DFT results

formula  symmetry  system  functional  magnetic moment per atom [μB per atom]
MgVN2  R-3m, no. 166  -  SCAN+rVV10  0.24
MnFe2Co8Ni  Cmm2, no. 35  (010) surface, film 5.2 angstroms in thickness  GGA-PBEsol  1.97
FeCo3Ni2  C2/m  (110) surface, 9.6 Å film  GGA-PBEsol  1.50
Cr2Ag2SbS6  C2/m, no. 12  (010) surface, film 10.7 angstroms in thickness  r²SCAN  0.45